Simulation summary

the reaction CH* → C* + H* on Rh(211) was studied in RPBE//rev-vdW-DF2, where its activation barrier from the adsorbed reactant equals 0.77 eV.

La-doped wurtzite GaN with La on 16.7% of cation sites ((0001) film at -2% biaxial strain, one quasi-random Ga40La8N48 cell) was studied in DFT-PBEsol (remark: not checked against measurements), where its static permittivity perpendicular to c (at fixed strain) equals 13.09 and its static permittivity along c (at fixed strain) equals 15.02.

An In atom (neighbours O at 2.11, 2.12, 2.12, 2.14 and 2.15 Å; nearest metal Ga at 3.04 Å; 4.42 Å from the defect) at an O vacancy (charge +1; the missing O was bonded to 3 In and 1 Zn; nearest metals Zn at 1.9 Å, In at 2.1 Å, In at 2.2 Å, In at 2.8 Å and Zn at 3.0 Å) in a-In–Ga–Zn–O with cation ratio In:Ga:Zn = 5:1:3 was studied in LAK on r²SCAN geometries (remark: a learned potential made the glass; it may ionize in a larger cell; this form is never the stable one in HSE06), where its net s spin on the atom (in its PAW sphere) equals 0.006 electrons, its net p spin on the atom (in its PAW sphere) equals 0.004 electrons and its net d spin on the atom (in its PAW sphere) equals 0.001 electrons.

Au diffusion along the Σ9 (221)[1-10] symmetric tilt grain boundary in fcc Cu was studied in DFT-r2SCAN (remark: this method missed its lab check; may depend on the cell's width), where its migration barrier of the pair of substitutional Au and a vacancy on Cu sites (along [1-10]) equals 0.75 eV and its migration barrier of the Au interstitial or interstitialcy (along [1-10]) equals 0.55 eV.

polar orthorhombic (Pca21) Hf0.75Zr0.25O2 with La on 6.25% of the cation sites and compensating vacancies on 1.56% of the O sites (stress-free, one quasi-random Hf23Zr7La2O63 cell, single domain, axis 1 the long one and 3 along the polarization as counted from fluorite) was studied in r²SCAN+rVV10 (remark: not checked against measurements), where its elastic constant C11 equals 365 GPa, its elastic constant C22 equals 371 GPa, its elastic constant C33 equals 371 GPa, its elastic constant C23 equals 126 GPa, its elastic constant C13 equals 113 GPa and its elastic constant C12 equals 142 GPa.

MoO₂I on the (110) surface of molybdenum precovered with 10.7 oxygen atoms per nm² (1.12 nm² cell) was studied in r²SCAN+rVV10//rev-vdW-DF2 (remark: the same calculation in rev-vdW-DF2 missed its lab check on clean surfaces; the layer rearranges into a higher form than its reference, and a lower one may exist; a bond is so stretched that an adsorbate may be little more than its pieces; an adsorbed state may be short-lived; the layer has a lower arrangement that the search missed), where its change in adsorption energy from the clean surface (positive if weaker) equals 2.13 eV.

An O atom (bonded to 4 Zn; 3.43 Å from the defect) at an O vacancy holding one H (charge -1; as H on metal; the missing O was bonded to 4 Zn; nearest metals Zn at 1.8 Å, Zn at 1.9 Å, Zn at 2.1 Å, Zn at 2.7 Å and Zn at 3.1 Å) in amorphous ternary oxide containing indium and zinc in a mole ratio of 1 to 5 was studied in LAK on r²SCAN geometries (remark: such values missed their lab check; a learned potential made the glass; it may ionize in a larger cell; metals trap two of the electrons, and in HSE06 such forms are almost never as stable as charge +1), where its quadrupole coupling C_Q of ¹⁷O equals 1.21 MHz.

polar orthorhombic (Pca21) Hf0.5Zr0.5O2 with Ge on 6.25% of the cation sites and uncompensated vacancies on 3.12% of the O sites (stress-free, one quasi-random Hf15Zr15Ge2O62 cell, single domain, axis 1 the long one and 3 along the polarization as counted from fluorite) was studied in DFT-r2SCAN (remark: not checked against measurements), where its elastic constant C44 equals 83 GPa, its elastic constant C55 equals 75 GPa and its elastic constant C66 equals 102 GPa.

the reaction 2 RuCp2(g) + 9 SiH2Cl2(g) → Ru2Si3(s) + 4 CpH(g) + 6 SiHCl3(g) + 4 H2(g) was studied in rev-vdW-DF2 (remark: this method missed its lab check, putting depositions too far uphill), where its electronic reaction energy equals -3.74 eV, its reaction free energy with each gas at 1 bar (200 °C) equals -5.31 eV, its reaction free energy with each gas at 1 bar (300 °C) equals -5.65 eV and its reaction free energy with each gas at 1 bar (400 °C) equals -5.98 eV.

Within transition-state theory on optB88-vdW//r²SCAN+rVV10, Si2H6 adsorbed on amorphous Si3N4 with 4.3 NH2 and 4.3 NH per nm² (1.16 nm² cell, gas at 10 Pa) (remark: not checked against measurements; one patch of a glass that a learned potential made; the slab has a lower form) is found to have a log10 of the equilibrium fractional coverage by the intact molecule, ignoring reactions (250 °C) of -6.8.

Within harmonic transition-state theory on optB88-vdW//rev-vdW-DF2, the reaction MoOCl3* → MoOCl2* + Cl* on Si-terminated tetragonal MoSi2(112) (remark: the same calculation in rev-vdW-DF2 missed its lab check on barriers; it probably has a faster way to split) is found to have a log10 of the forward rate constant in s⁻¹ (200 °C) of 12.4, a log10 of the forward rate constant in s⁻¹ (300 °C) of 12.4, a log10 of the forward rate constant in s⁻¹ (400 °C) of 12.4, a log10 of the backward rate constant in s⁻¹ (300 °C, per site at unit coverages) of 3.9 and a log10 of the reaction probability per collision from the gas (300 °C) of 0.0.

Within B2GP-PLYP-D3(BJ)//ωB97X-D3(BJ), the gas-phase dissociative ionization e⁻ + SnH(OMe)3 → SnH(OMe)2 + OCH3⁺ (rearranged) + 2 e⁻ (remark: not checked against measurements) is found to have a thermochemical threshold energy at 0 K of 10.45 eV.

Within HSE06 ΔSCF on r²SCAN geometries, an O atom (neighbours Ga at 1.81 Å (which has 4 O), Zn at 1.93 Å (4 O), In at 2.04 Å (5 O)) in low-density amorphous InGaZnO₄ (5.24 g/cm³) (defect-free, quenched sample 5) (remark: not checked against measurements; a learned potential made the glass) is found to have a core-level O 1s binding-energy shift (relative to its element's mean in the defect-free film) of -0.53 eV.

fcc Al(111) with one adsorbed Cl atom per cell (111 Å² surface cell) was studied in PBEsol + Boltzmann transport (remark: the same calculation in r2SCAN missed its lab check), where its diffuseness 1 - p of electron scattering (share of drift momentum lost, 0 if specular) equals 0.502, its added resistivity times thickness per surface of a thick film equals 4.49 μΩ cm nm, its diffuse-scattering cross-section per defect equals 1.4 Å² and its rise in resistivity times thickness over the clean surface's, scaled to one defect per nm² equals 0.13 μΩ cm nm.

Within DFT-r2SCAN, Hᵢ–v_Zr in monoclinic HfZrO₄ in Pc (polar orthorhombic phase, Hf and Zr in alternate (001) planes, charge -1) (remark: such values missed their lab check) is found to have an initial-state O 1s binding-energy shift from the perfect crystal (one atom 3.0 Å from the defect's centre, the lower in value of 2 sorts there) of -0.84 eV, an initial-state O 1s binding-energy shift from the perfect crystal (one atom 3.0 Å from the defect's centre, the higher in value of 2 sorts there) of -0.77 eV, an initial-state O 1s binding-energy shift from the perfect crystal (one atom 3.7 Å from the defect's centre, the lower in value of 2 sorts there) of -0.25 eV and an initial-state O 1s binding-energy shift from the perfect crystal (one atom 3.7 Å from the defect's centre, the higher in value of 2 sorts there) of -0.18 eV.

F⁻-mediated splitting of Si(OH)₃-GeH₃ (SiGe model cluster) at its Si–Ge bond under aqueous conditions (3 further explicit waters, etchant at 1 mol/L, associative path) was studied in ωB97M-V/C-PCM//B3LYP-D4 (remark: this method missed its lab check; ωB97M-V's barriers for Ge and SiGe are far above those from measured etch rates), where its Gibbs energy barrier at 25 °C (largest rise from the reactants or any minimum reached first) equals 31.2 kJ/mol and its log10 of the Eyring rate per bond in s⁻¹ (25 °C, 1 mol/L of etchant) equals 7.3.

the aqueous-phase reaction between H₂O and Si(OH)₃(OBF₂) forming BF₂(OH) and Si(OH)₄ (undissociated molecules at 1 mol/L in pure water, no explicit solvent) was studied in LC-ωPBE-D3(BJ)/SMD//B3LYP-D4 (remark: checked against only a few measurements), where its Gibbs energy of reaction at 25 °C equals -15.6 kJ/mol.

Mo(NH)I adsorbed on the Mo/N-terminated (001) surface of β-Mo₂N was studied in optB88-vdW//rev-vdW-DF2 (remark: the same calculation in rev-vdW-DF2 missed its lab check; the program warned about an electronic state), where its formation energy (against Mo(s), HI(g), NH3(g) and H2(g)) equals -2.03 eV.

CaCu5-type SrCu₅ (r2SCAN structure) was studied in DFT-HSE06, where its ballistic conductance per area (across the (0001) plane) equals 0.870 ×10¹⁵ S/m², its ballistic conductance per area (across the (10-10) plane) equals 0.557 ×10¹⁵ S/m², its ballistic conductance per area (across the (11-20) plane) equals 0.579 ×10¹⁵ S/m² and its ballistic conductance per area (across the (10-11) plane) equals 0.791 ×10¹⁵ S/m².

polar o-Hf₀.₅Zr₀.₅O₂ with 6.25% of the cations replaced by Y and 1.56% of the O sites left vacant as compensation ((001) film at +1% biaxial strain, one quasi-random Hf15Zr15Y2O63 cell, uniform polarization reversal through the tetragonal structure) was studied in DFT-PBEsol (remark: not checked against measurements; the tetragonal structure is no minimum here, so the path may pass by others), where its energy of the reversed state relative to the start, with the dopants left in place equals 14.2 meV per formula unit and its spontaneous polarization (half the charge switched along c) equals 46.3 μC/cm².

Within RPBE, O₂ adsorbed on Ru(0001) precovered with 1 ML H in fcc hollows (coverage 0.99 per nm², reacted: O2H (with H from the surface, on Ru)) (remark: not checked against measurements; other products may be lower) is found to have a reactive adsorption energy from the gas (negative if exothermic) of -0.60 eV.

Within transition-state theory on ωB97M-V//r²SCAN+rVV10, the reaction O-H* + Hf(NMe2)4 → O-Hf(NMe2)3* + HNMe2 (Hf(NMe2)4 = tetrakis(dimethylamido)hafnium) at a full inhibitor layer of 1,3-dimethylimidazol-2-ylidene (bound by IMe + H* → C5H9N2*; 0.7 per nm²) on amorphous SiO₂ with 4.1×10¹⁴ OH/cm² (1.45 nm² cell, gas at 10 Pa) (remark: not checked against measurements; from a constrained structure, not a true saddle; one patch of a glass that a learned potential made; the slab has a lower form; with estimated vibrations) is found to have a Arrhenius activation energy of the reaction from the adsorbed state (250 °C) of 0.53 eV, a log10 of the rate constant of the reaction from the adsorbed state in s⁻¹ (250 °C) of 8.0, a log10 of the reverse rate constant in s⁻¹ (250 °C) of -2.2 and a log10 of the reaction probability per collision (250 °C) of -1.3.

A Ga atom (bonded to 4 O; 3.69 Å from the defect) at interstitial H (charge +1; as a hydroxyl; nearest metals Zn at 2.5 Å, Zn at 2.5 Å, In at 2.7 Å, Zn at 2.7 Å and In at 3.0 Å) in amorphous In-Ga-Zn oxide (In:Ga:Zn = 2:1:3) was studied in LAK on r²SCAN geometries (remark: such values missed their lab check; a learned potential made the glass), where its quadrupole coupling C_Q of ⁷¹Ga equals -13.1 MHz.

Within optB88-vdW//r²SCAN+rVV10, the reaction HfCl4 → HfCl3* + Cl* on bare amorphous HfO₂ surface (1.19 nm² cell) (remark: r2SCAN+rVV10 missed its lab check on barriers; an unconfirmed saddle; one patch of a glass that a learned potential made; other bonds change too; the adsorbed molecule has a nearly broken bond) is found to have an activation barrier (from the adsorbed state) of 0.01 eV.